Calculated properties

Mg3SSe2 (space group Immm), at 5 GPa
functional: HSE06+BSE
real part of the complex refractive index at 589 nm with excitonic effects: 2.647

Mg2SeI2 (space group P-3m1), in the Mg2SeBr2 lattice
functional: HSE06+BSE
real part of the complex refractive index at 589 nm with excitonic effects: 2.551

InGaO3 (space group R32)
functional: HSE06+BSE
real part of the complex refractive index at 589 nm with excitonic effects: 2.141

MgGa2SiN4 (space group I-42m)
functional: G0W0+BSE
real part of the complex refractive index at 589 nm with excitonic effects: 2.264

zincblende beryllium selenide
functional: HSE06+BSE
real part of the complex refractive index at 589 nm with excitonic effects: 2.628

stannous oxide (space group Pmn2_1), +2% biaxial (001) strain at constant perpendicular cell length
functional: HSE06+BSE
real part of the complex refractive index at 589 nm with excitonic effects: 3.035
measured: unstrained SnO (P4/nmm): refractive index = 2.78 (at 589 nm)

rocksalt magnesia, under uniaxial strain of +0.75% in the [111] direction
functional: HSE06+BSE
real part of the complex refractive index at 589 nm with excitonic effects: 1.849
measured: unstrained MgO (fcc, Fm-3m): refractive index = 1.736 (at 589 nm)

MgGa2HfO6 (space group R3), under uniaxial strain of -1.2% in the [11-20] direction
functional: HSE06+BSE
real part of the complex refractive index at 589 nm with excitonic effects: 2.064